| crystal | symmetry | theory | result |
|---|---|---|---|
| Sc4MgAl3 | P4/mmm, tetragonal | r2SCAN | d_NN(Sc–Al) 2.94 Å; d_NN(Sc–Mg) 2.98 Å |
| C8H19N2O2PS2 | P-1 | r2SCAN+rVV10 | d_NN(P–S) 1.92 Å |
| Mo2Co3Ir3 | Pm, monoclinic | r2SCAN | d_NN(Mo–Ir) 2.57 Å; d_NN(Co–Co) 2.58 Å; d_NN(Co–Ir) 2.58 Å |
| Ba6Mg7 | R-3m, rhombohedral | r2SCAN | d_NN(Mg–Mg) 3.22 Å; d_NN(Ba–Mg) 3.74 Å; d_NN(Ba–Ba) 3.87 Å |